First-principles data

Crystal & System & Theory & Result \\
\hline
the gas-phase ligand exchange SnCl4 + Al(C2H5)3 → Sn(C2H5)Cl3 + Al(C2H5)2Cl & - & ωB97X-D3(BJ) & distance between the newly bonded Sn and C atoms in the first product 2.11 Å; BO_Mayer(Sn–C) of the new bond in product 1 1.02; Hirshfeld partial charge on the Sn atom of the first product 0.54 e; Al-Cl bond length in the second product (bond formed by the reaction) 2.11 Å; Mayer bond order (MBO) of the newly formed Al–Cl bond in the second product 1.14; Hirshfeld partial charge q(Al) in the second product 0.56 e \\
gaseous SnEt4 & - & PBE0-D3(BJ) & Sn-L bond length (L bound through C) 2.161 Å; intrinsic atomic orbital (IAO) charge of the central Sn atom 1.11 e; net Bader charge on the Sn center 1.55 e \\
gaseous Sn(CH2tBu)Cl3 & - & PBE0-D3(BJ) & Sn-L bond length (L bound through C) 2.138 Å; Sn-L bond length (L bound through Cl) 2.319 Å; intrinsic atomic orbital (IAO) charge of the central Sn atom 1.24 e; net Bader charge on the Sn center 1.89 e \\
gaseous SnMe2I & name: iododimethyltin & ωB97X-D3(BJ) & central atom–ligand distance d(Sn–C) 2.150 Å; internuclear separation R(Sn–I) 2.668 Å; angle C-Sn-C 110 degrees; θ_C-Sn-I 105 degrees \\